First-principles data

Crystal; Symmetry; Case; Theory; Remark; Result
bare W(110); -; "reaction MoCl5 → MoCl4* + Cl* at a full inhibitor layer of (dimethylamino)trimethylsilane (bound by SiMe3(NMe2) → SiC5H14N* + ½ H2; 2.0 per nm²), 1.48 nm² cell"; rev-vdW-DF2//r2SCAN+rVV10; "not checked against measurements; from a constrained structure, not a true saddle; the inhibitors move aside, over an unknown barrier"; "ETS relative to the separated reactants -5.11 eV; ETS(inhibited) − ETS(uninhibited), each at its best site 1.03 eV"
fully passivated Si(100)-2×1 with one OH on each dimer atom along one side of the row and one H on each along the other; -; band of the Si-O stretch of OH bonded to Si (4 modes per cell), cell area 1.2 nm²; DFT-PBEsol; -; intensity-weighted band center in the harmonic approximation 808 1/cm
perovskite SrTiO3 with 1 Ti replaced by Al and 1 O by F in a supercell of 8 formula units; -; lowest-energy configuration found, zero stress, space group P1, pseudocubic axes a ≤ b ≤ c, single-domain response at 0 K and constant strain; r2SCAN+rVV10 with PBEsol's Born charges and ε∞; "this method missed its lab check; the cell is polar, so this may be a frozen ferroelectric's response; its symmetry isn't settled; omits the quantum motion that keeps real SrTiO3 non-polar"; "lowest principal value of the static dielectric constant κ 138; intermediate principal value of the static permittivity tensor 213; static dielectric constant εs (largest principal component) 226"
conversion of the ring substituent C(C)(CH) to C(C)2 in adsorbed cyclo[C(C(C)(CH))CCC(CH3)(O)CHCH] by O*, with formation of OH*, on Ru(10-11); -; -; harmonic transition-state theory on r2SCAN+rVV10//rev-vdW-DF2; the same calculation in rev-vdW-DF2 missed its lab check on barriers; "log10 of the forward rate coefficient in s⁻¹ per surface site at 200 °C, for unit coverages of the reactants -6.4; log10 of the forward rate coefficient in s⁻¹ per surface site at 300 °C, for unit coverages of the reactants -3.0; log10 of the forward rate coefficient in s⁻¹ per surface site at 400 °C, for unit coverages of the reactants -0.5; log₁₀(k_−1/s⁻¹), reverse step, per site with θ = 1 for each reacting adsorbate, T = 300 °C 3.5"
a Si dangling bond (backed by one Ge, one O and one Si) with added H near the interface of HfO2/SiO2 on Si0.5Ge0.5(001) strained to Si; -; 0.6 Å into the Si0.5Ge0.5 from interface 1, the upper (001) face of Si0.5Ge0.5 against SiO2; HISS; "one site in one model; shallow levels aren't counted; a lower structure may be missing"; thermodynamically stable charge state for all Fermi levels in the Si0.5Ge0.5 gap 0.00 e
boron-doped Hf0.5Zr0.5O2, monoclinic P21/c polymorph, 6.25% cation-site substitution, 1.56% of O sites vacant as compensation; -; fully relaxed, single Hf15Zr15B2O63 SQS; r2SCAN+rVV10; not checked against measurements; ε∞ (mean) 4.57
wurtzite gallium mononitride; -; Ga antisite on the N site, charge state +4; DFT-r2SCAN; -; "avg. Bader charge (3 Ga sites, 3.3 Å from defect center) 1.61 e; avg. Bader charge (3 N sites, 3.7 Å from defect center) -1.58 e; Bader charge on a single N atom at 3.9 Å from the defect centre -1.60 e"
the gas-phase reaction Ti(MeCp)(NH2)3 → Ti(MeCp)(NH2)2 + NH2; -; -; PBE0-D3(BJ); not checked against measurements; "ΔH_diss(298 K) of the bond 301.9 kJ mol⁻¹; molar reaction entropy Δ_rS_m at 298 K and 1 bar 165 J/(mol K)"
bare C54-TiSi2(001); -; "surface Si atom (bonded to H, 3 Ti and 2 Si; 0.1 Å above the adsorbate-free surface's top heavy atom) beside reacted HCl (split into Cl (on Ti) and H (on Si and Ti)), coverage 0.64 per nm²"; r2SCAN on r2SCAN+rVV10 geometries; "the thin slab distorts; the surface is metastable, as it has a lower form; includes a rearrangement of the slab; other products may be lower"; "ground-state Bader charge of Si 0.14 e; Si Bader charge (core-hole state, incl. hole charge) -0.49 e"
aqueous cleavage of the Si-O bond of Si(OH)3-OCH3 (a cluster model of deposited SiO2) by HF; -; 3 extra explicit H2O, [etchant] = 1 M, associative pathway; ωB97M-V/SMD//B3LYP-D4; "this method missed its lab check; the change with temperature is unreliable"; "maximum Gibbs energy rise from the reactants or any minimum to a later transition state at 80 °C 74.4 kJ mol⁻¹; per-bond log10 TST rate (rate in s⁻¹) for 1 M etchant at T = 80 °C 1.9"
low-density a-InGaZnO4 model with ρ = 4.75 g·cm⁻³; -; "O atom (bonded to 3 In; to 3 In and 1 Zn without the defect; 2.72 Å from the defect) at an O vacancy holding one H (charge -1; as H on metal; the missing O was bonded to 1 In, 2 Ga and 1 Zn; nearest metals Ga at 1.9 Å, Ga at 2.2 Å, In at 2.3 Å, Ga at 2.9 Å and Zn at 3.0 Å)"; DFT-r2SCAN; "not checked against measurements; a learned potential made the glass; metals trap two of the electrons, and in HSE06 such forms are almost never as stable as charge +1; without the cell's charged background, about 0.2 eV higher per unit of positive charge; with the core hole its sign may differ"; "O 1s binding energy shift without final-state effects, relative to the O average in the defect-free film -0.45 eV; initial-state oxygen 1s core-electron binding energy minus that of the same atom without the defect -0.55 eV"
gaseous SiCl2BrI; -; name: bromodichloroiodosilane; ωB97M-V//ωB97X-D3(BJ); -; "I 5p contribution to the orbital from which the electron is removed in vertical ionisation 85 %; Br 4p contribution to the orbital from which the electron is removed in vertical ionisation 11 %; r_rms of the orbital vacated on vertical ionisation 1.9 Å"
ZrO2 in the polar orthorhombic Pca2_1 structure with Al replacing 3.12% and Gd replacing 3.12% of the cations, charge-balanced by vacancies on 1.56% of the O sites; -; cell relaxed to zero stress, single Zr30AlGdO63 SQS, all units switched together via the tetragonal structure; DFT-PBEsol; "the same calculation in r2SCAN+rVV10 missed its lab check; real films switch at far lower fields"; "homogeneous-switching coercive field from the path's steepest slope, forward 7.7 MV/cm; ideal coercive field from the steepest point of the switching energy profile, backward 6.4 MV/cm"
elementary step IrH(PF3)* → Ir(PF3)* + H* at the Al/Ir-terminated (110) surface of IrAl; -; -; harmonic transition-state theory on rev-vdW-DF2; this method missed its lab check on barriers; "log10 of the rate constant of the forward reaction in s⁻¹ at 200 °C 9.3; log10 of the rate constant of the forward reaction in s⁻¹ at 300 °C 10.0; log10 of the rate constant of the forward reaction in s⁻¹ at 400 °C 10.6; log₁₀(k_−1/s⁻¹), reverse step, per site with θ = 1 for each reacting adsorbate, T = 300 °C 11.1"
α-aluminum(III) oxide; R-3c, No. 167; Cd substituting for Al, global-minimum configuration found for each charge state; DFT-r2SCAN; "the supercell may bias an open shell's anisotropy; not checked against measurements"; "slope of the defect formation energy versus biaxial strain in the (001) plane (tensile positive) for charge state 0 -311 meV/%; dE_f/dε for uniaxial stress ∥ [100] (ε > 0 in tension, q = 0, min. over orientations) -130 meV/%; dE_f/dε for uniaxial stress ∥ [100] (ε > 0 in tension, q = 0, max. over orientations) -90 meV/%"
polar orthorhombic (Pca21) HfO2 with Te on 12.5% of the cation sites; -; fully relaxed at zero stress, one Hf28Te4O64 special quasirandom structure, uniform switching path that exchanges the polar and spacer layers; DFT (LDA); "the same calculation in r2SCAN+rVV10 missed its lab check; real films switch at far lower fields"; "homogeneous-switching coercive field from the path's steepest slope, forward 23.5 MV/cm; ideal coercive field from the steepest point of the switching energy profile, backward 20.2 MV/cm"
gaseous InMe2(GeH3); -; name: (germyl)dimethylindium; PBE0-D3(BJ)//ωB97X-D3(BJ); not checked against measurements; "vertical ionization energy 8.62 eV; adiabatic ionization potential 7.75 eV; VEA 0.16 eV; AEA 0.73 eV; negative-ion vertical detachment energy 1.45 eV"
antipolar orthorhombic Pbca ZrO2 with a titanium cation fraction of 6.25%; -; polar-phase (111) in-plane lattice, ε∥ = +2%, this phase in its lowest-energy epitaxial orientation, single quasirandom Zr30Ti2O64 supercell; HSE06 on r2SCAN+rVV10 geometries; not checked against measurements; "highest occupied level relative to that of the polar Pca2_1 film, aligned at the anions -0.02 eV; lowest unoccupied level relative to that of the polar Pca21 film, aligned at the anions -0.23 eV"
rutile TiO2 supercell (8 formula units) with 1 Al and 1 Ta substituting for Ti atoms; -; fully strained (110) epilayer on MoO2, lowest-energy configuration sampled, SG Cm; r2SCAN+rVV10; "not checked against measurements; for one orientation of the dopants"; "effective number of nearest neighbors around Al 5.1; maximum displacement of aluminum atoms from their ideal sites 0.22 Å; mean distance between tantalum and its coordinating neighbours 1.962 Å; shortest Ta bond length 1.881 Å; effective number of nearest neighbors around Ta 5.8; maximum displacement of tantalum atoms from their ideal sites 0.16 Å"
gas-phase reaction Al(CF3)Cl2 → AlCl2 + CF3; -; -; ωB97M(2)//PBE0-D3(BJ); not checked against measurements; ΔH_diss(298 K) of the bond 319.2 kJ mol⁻¹
gas-phase reaction Ru(C2H5)Cp(CO) + Si(OH)2(OSiH3)2 → RuH(OSi(OH)(OSiH3)2)(C2H5)Cp(CO); -; "second reactant: a molecular model of a geminal silanol; surface modeled: silica"; ωB97M-V//ωB97X-D3(BJ); "not checked against measurements; a species has a lower, rearranged form"; "enthalpy change of the reaction at 298 K 20.0 kJ mol⁻¹; free enthalpy of reaction ΔrG at 100 °C and 1 bar 98.9 kJ mol⁻¹; free enthalpy of reaction ΔrG at 200 °C and 1 bar 120.9 kJ mol⁻¹; free enthalpy of reaction ΔrG at 300 °C and 1 bar 142.8 kJ mol⁻¹; free enthalpy of reaction ΔrG at 400 °C and 1 bar 164.8 kJ mol⁻¹"
wurtzite AlN with Sc on 8.33% of the cation sites; -; (0001) film at +1% biaxial strain, one quasi-random Al44Sc4N48 cell, single domain; DFT-PBEsol; not checked against measurements; "piezoelectric tensor component e33 2.08 C/m²; piezoelectric tensor component e31 -0.63 C/m²; piezoelectric tensor component e15 -0.25 C/m²; e31,eff of a substrate-clamped thin film -1.50 C/m²"
clean Mo(110) surface versus an a-SiO2 surface with 4.1 OH groups per nm²; -; initial uptake of triisobutylaluminium with no inhibitor, precursor partial pressure 10 Pa; transition-state theory on r2SCAN+rVV10 (no better than guessing on published processes); "this method missed its lab check on sticking probabilities; first steps on ideal surfaces, not a film's selectivity; one patch of a glass that a learned potential made; the slab has a lower form; this approach missed its lab check on selectivity; uptake on Mo(110) may be too high"; "log10(R_Mo(110)/R_SiO2) for uptake at 150 °C 0.0; log10(R_Mo(110)/R_SiO2) for uptake at 250 °C 0.0; log10(R_Mo(110)/R_SiO2) for uptake at 350 °C 0.0"
the gas-phase reaction TeCl(SH) → TeCl + SH; -; -; CCSD(T)//PBE0-D3(BJ); "not checked against measurements; spin-orbit coupling is treated only roughly"; ΔH_diss(298 K) of the bond 215.0 kJ mol⁻¹